Simulation summary

Ge₅Si₂C (Cmm2, #35) by MACE-MPA-0 (machine-learned potential) => volume 19.0 Å³/atom
NaCd₂GaO₄ (I4̄2m, #121) by MACE-MPA-0 (machine-learned potential) => elastic constant C44 42.52 GPa, Poisson's ratio (Hill average) 0.360, longitudinal speed of sound in a polycrystal 4.597 km/s, transverse speed of sound in a polycrystal 2.152 km/s, elastic Debye temperature 290.8 K
Ba₂V₃O₉ (P2₁, #4), -0.5% biaxial strain in the (001) plane by r2SCAN => largest spin moment on one atom 0.768 μB, energy relative to the unstrained cell 0.281 meV/atom, mean in-plane stress, positive in tension -0.622 GPa
MgMoN2 (P63/mmc) by mTASK => theoretical band gap 0.95 eV
LaCu₄In (F4̄3m, #216), -2% biaxial strain in the (001) plane by r2SCAN => volume 16.4 Å³/atom
anatase-type ZrO2 (I41/amd) by PET-OMat-S (machine-learned potential) => energy relative to the Pnma structure -99.76 meV/atom
CsNa₂As (R3̄m, #166) by PBEsol => shear modulus (Hill average) 9.52 GPa, Young's modulus (Hill average) 22.92 GPa, elastic constant C11 46.72 GPa, elastic constant C12 11.25 GPa, elastic constant C13 1.66 GPa, elastic constant C33 14.77 GPa
filled beta-cristobalite-type CsTaN₂ by PET-OMat-S (machine-learned potential) (remark: without LO-TO splitting) => top optical phonon 1097 cm-1
IrB₄ (R3̄m, #166) by PBEsol => density of states within about 0.2 eV of the Fermi level 0.358 states/eV per atom, shear modulus (Hill average) 102.1 GPa, Young's modulus (Hill average) 272.1 GPa, elastic constant C11 297.8 GPa, elastic constant C12 188.0 GPa, elastic constant C13 239.3 GPa
Mg₄ZnO₅ (R3̄m, #166), at 6 GPa by DD-PBE0 => theoretical smallest direct gap 6.770 eV
AlB₂P₂As (I4̄m2, #119) by AM05 (remark: doubtful) => mean electron mass 0.38 m_e
Li₉BiSb₂ (Immm, #71) by PBEsol => longitudinal speed of sound in a polycrystal 4.068 km/s, transverse speed of sound in a polycrystal 2.533 km/s, elastic Debye temperature 320.1 K
Cs2Cd2SnTe4 (C2/m), -3% uniaxial strain along [100], other dimensions held by MACE-MPA-0 (machine-learned potential) => energy relative to the unstrained cell 3.898 meV/atom, uniaxial stress, positive in tension -1.079 GPa
SrCa₂S₃ (P3̄m1, #164) by LDA => elastic constant C13 43.49 GPa, elastic constant C33 107.6 GPa, elastic constant C44 52.59 GPa, Poisson's ratio (Hill average) 0.234, longitudinal speed of sound in a polycrystal 6.144 km/s, transverse speed of sound in a polycrystal 3.619 km/s
lithium niobate-type zinc metagermanate, +1% uniaxial strain along [11-20] by r2SCAN => lowest optical phonon at the zone centre (negative if imaginary) 124.8 cm⁻¹, mean electronic relative permittivity 4.315, long-wavelength refractive index (mean over directions) 2.077
tantalum diphosphide (P6/mmm, #191) by r2SCAN => energy of formation 0.35 eV/atom
CuCdAlTe₃ (Cm, #8) by r2SCAN => volume 29.8 Å³/atom
LaSi2NbO8 (I-4m2) by PET-OMat-S (machine-learned potential) (remark: without LO-TO splitting) => top optical phonon 1004 cm-1
TiCo₅S₆ (P3̄1m, #162) by r2SCAN => energy of formation -0.52 eV/atom
CuNbO₃ (C2/m, #12), +0.8% biaxial strain in the (001) plane by PBEsol (remark: without LO-TO splitting) => top optical phonon 881 cm-1
RbBrF₂ (R3̄m, #166), -1.5% biaxial strain in the (0001) plane by vdW-DF-cx => theoretical band gap 2.54 eV
Zr₃Mo (Immm, #71) by PET-MAD-S 1.6 (machine-learned potential) (remark: without LO-TO splitting) => top optical phonon 184 cm-1
Ga4AsSb3 (I-42m) by r2SCAN => volume 27.2 Å³/atom
HfZr₃Pd₂ (P4mm, #99) by PBEsol (remark: without LO-TO splitting) => top optical phonon 225 cm-1